At the hybrid DFT (HSE06) level, a nearest-neighbor O_{N}–V_{N} pair in aluminum nitride (AlN) (most stable configuration of each charge state) (remark: not checked against measurements) shows a transition level ε(+/0) measured from the VBM of 3.90 eV, a pressure derivative of the (+1/0) level position above the valence-band maximum of 5 meV/GPa and a d[E_C − ε(+1/0)]/dP of 38 meV/GPa.
According to DD-r²SCAN, Pd on Si's site in 4H-SiC [P63mc] (on the hexagonal site of Si, net spin 1 μB at charge +1 and 2 μB at charge 0) has a transition level ε(+/0) measured from the VBM of 1.06 eV and a transition level ε(+/0) measured down from the CBM of 2.44 eV.
At the hybrid DFT (HSE06) level, Te on O's site in monoclinic ZrO2 [P21/c] (on the O site with 3 Zr neighbours at a mean 2.09 Å, net spin 0 μB at charge 0 and 1 μB at charge -1) shows a transition level ε(0/-) measured from the VBM of 4.92 eV and a transition level ε(0/-) measured down from the CBM of 0.37 eV.
According to DD-RSH-CAM, a Na_{Mg} center in magnesia (MgO) (remark: a lower state may be missing; the host's gap may be too wide; this method missed its lab check) has a transition level ε(0/-) measured from the VBM of 1.77 eV and a transition level ε(0/-) measured down from the CBM of 6.76 eV.
At the DD-RSH-CAM level, a Cu_{i} center in cubic dysprosium(III) oxide (remark: a lower state may be missing; the carriers may be the host's own; less sure for a partly filled d or f shell; the host's gap may be too wide; this method missed its lab check) shows a transition level ε(3+/2+) measured from the VBM of 0.58 eV, a transition level ε(3+/2+) measured down from the CBM of 6.16 eV, a transition level ε(2+/+) measured from the VBM of 3.02 eV, a transition level ε(2+/+) measured down from the CBM of 3.72 eV, a transition level ε(+/-) measured from the VBM of 5.84 eV and a transition level ε(+/-) measured down from the CBM of 0.90 eV.
According to dielectric-dependent range-separated hybrid r²SCAN, Se adatom on a freestanding 2H-WS2 monolayer (remark: a charge is only barely stable; such values missed their lab check) has a transition level ε(0/-) measured from the VBM of 2.92 eV, a transition level ε(0/-) measured down from the CBM of 0.00 eV and a (0/-1) charge transition level relative to the vacuum level of -3.51 eV.
According to hybrid DFT (HSE06), Sb on Si's site in beta-Si3N4 [P63/m] (net spin 1 μB at charge 0 and 0 μB at charge -1, in a metastable form at charge 0) (remark: it has rearranged away from the named sites; one charge is never the lowest (negative U)) has a transition level ε(0/-) measured from the VBM of 1.72 eV and a transition level ε(0/-) measured down from the CBM of 4.05 eV.
At the r²SCAN with HSE06 band edges level, a Ni_{La} center in A-lanthanum(III) oxide (remark: less sure for a partly filled d or f shell; r2SCAN misplaces the host's 4f levels; the host's gap may be too narrow; this method missed its lab check) shows a transition level ε(2-/3-) measured from the VBM of 4.11 eV and a transition level ε(2-/3-) measured down from the CBM of 1.18 eV.
At the DD-RSH-CAM level, a P_{i} center in aluminum antimonide (AlSb) (remark: a lower state may be missing; spin-orbit coupling matters here, and is left out; this method missed its lab check) shows a transition level ε(+/-) measured from the VBM of 0.70 eV and a transition level ε(+/-) measured down from the CBM of 1.09 eV.
At the r²SCAN+rVV10 level, N-for-Mo substitution in a freestanding monolayer of MoSi2N4 (remark: such values missed their lab check) shows a transition level ε(-/2-) measured from the VBM of 2.17 eV, a transition level ε(-/2-) measured down from the CBM of -0.27 eV and a (-1/-2) charge transition level relative to the vacuum level of -3.30 eV.
At the hybrid DFT (HSE06) level, a H_{i} center in monoclinic hafnium dioxide [No. 14] (most stable configuration of each charge state) (remark: not checked against measurements) shows a transition level ε(+/-) measured from the VBM of 4.05 eV, a pressure derivative of the (+1/-1) level position above the valence-band maximum of 7 meV/GPa and a d[E_C − ε(+1/-1)]/dP of -7 meV/GPa.
At the PBEsol on r²SCAN geometries level, amorphous SiO2 with one added Ir atom (averaged over the lowest-energy site in each cell) (remark: not checked against measurements; a learned potential made the glass) shows a transition level ε(0/-) measured from the VBM of 3.57 eV.
At the hybrid DFT (HSE06) level, Ge on Te's site in free-standing monolayer 2H-MoTe2 (remark: the defect holds the carrier little better than the perfect sheet does; such values missed their lab check) shows a transition level ε(-/2-) measured from the VBM of 1.85 eV, a transition level ε(-/2-) measured down from the CBM of -0.28 eV and a (-1/-2) charge transition level relative to the vacuum level of -3.36 eV.
At the DD-RSH-CAM level, a Na_{Nb} center in ferroelectric LN (remark: not converged with the cell's size; the carriers may be the host's own; a charge may not be stable) shows a transition level ε(4+/3+) measured from the VBM of 1.80 eV and a transition level ε(4+/3+) measured down from the CBM of 4.50 eV.
According to HSE06 + a hydrogenic model with r²SCAN's band mass, Cl on O's site in WO3 [P21/c] (on the 4e site with 2 W neighbours at a mean 1.97 Å) (remark: the host's gap is unsure; this method missed its lab check) has a transition level ε(+/0) measured from the VBM of 3.10 eV and a transition level ε(+/0) measured down from the CBM of 0.01 eV.
According to r²SCAN+rVV10, Se_S defect in a free-standing 1T-ZrS2 monolayer (remark: such values missed their lab check) has a transition level ε(2+/0) measured from the VBM of -0.30 eV, a transition level ε(2+/0) measured down from the CBM of 1.83 eV and a (+2/0) charge transition level relative to the vacuum level of -7.10 eV.
According to rev-vdW-DF2, an adatom of F on the Se face on free-standing monolayer MoSSe (Janus 2H) (remark: such values missed their lab check) has a transition level ε(+/0) measured from the VBM of -0.04 eV, a transition level ε(+/0) measured down from the CBM of 1.65 eV, a (+1/0) charge transition level relative to the vacuum level of -5.90 eV, a transition level ε(0/-) measured from the VBM of 0.49 eV, a transition level ε(0/-) measured down from the CBM of 1.12 eV and a (0/-1) charge transition level relative to the vacuum level of -5.37 eV.
According to r²SCAN+rVV10, H adatom on a freestanding 2H-WSe2 monolayer (remark: the same atoms are lower as another defect; such values missed their lab check) has a transition level ε(+/0) measured from the VBM of 0.72 eV, a transition level ε(+/0) measured down from the CBM of 0.98 eV, a (+1/0) charge transition level relative to the vacuum level of -4.62 eV, a transition level ε(0/-) measured from the VBM of 1.51 eV, a transition level ε(0/-) measured down from the CBM of 0.19 eV and a (0/-1) charge transition level relative to the vacuum level of -3.83 eV.
At the DD-r²SCAN level, a Rh_{Hf} center in HZO (HfZrO4) [No. 7] (ordered alloy, lowest-energy configuration for each charge state) (remark: not checked against measurements) shows a transition level ε(0/-) measured from the VBM of 2.27 eV, a pressure derivative of the (0/-1) level position above the valence-band maximum of 12 meV/GPa and a d[E_C − ε(0/-1)]/dP of 2 meV/GPa.
At the DFT (r2SCAN) level, O interstitial in amorphous Ga-Zn-O (Ga:Zn = 5:1) (peroxo species when q = 0, r(O–Ga) = 1.94, 2.03 Å and, for the partner atom, r(O′–Ga) = 1.91, 2.08 Å) (remark: a learned potential made the glass; not checked against measurements, and a related check on crystals missed; one site in one model) shows a transition level ε(0/2-) measured from the VBM of 0.58 eV.
According to hybrid DFT (HSE06), N-doped amorphous In-Ga-O (one N_O, In:Ga = 3:1) (on a host O site, original nearest neighbours Ga (1.81 Å), Ga (1.99 Å) and In (2.10 Å)) (remark: a learned potential made the glass; not checked against measurements, and a related check on crystals missed; one site in one model; includes a lasting rearrangement of the glass) has a transition level ε(+/-) measured from the VBM of 1.97 eV.
According to hybrid DFT (HSE06), H_Se defect in a free-standing 1T-SnSe2 monolayer (remark: depends on the cell's size; such values missed their lab check) has a transition level ε(0/-) measured from the VBM of 1.60 eV, a transition level ε(0/-) measured down from the CBM of -0.08 eV and a (0/-1) charge transition level relative to the vacuum level of -4.98 eV.
At the DFT (r2SCAN) level, Ga on N's site in wurtzite GaN [P63mc] (net spin 2 μB at charge 0 and 1 μB at charge -1) (remark: this method missed its lab check) shows a transition level ε(0/-) measured from the VBM of 2.07 eV and a transition level ε(0/-) measured down from the CBM of 0.29 eV.
According to hybrid DFT (HSE06), a K_{C} center in cubic diamond (carbon) (remark: the host's gap may be too narrow) has a transition level ε(+/0) measured from the VBM of 2.10 eV, a transition level ε(+/0) measured down from the CBM of 3.20 eV, a transition level ε(0/-) measured from the VBM of 3.11 eV, a transition level ε(0/-) measured down from the CBM of 2.19 eV, a transition level ε(-/2-) measured from the VBM of 4.41 eV and a transition level ε(-/2-) measured down from the CBM of 0.89 eV.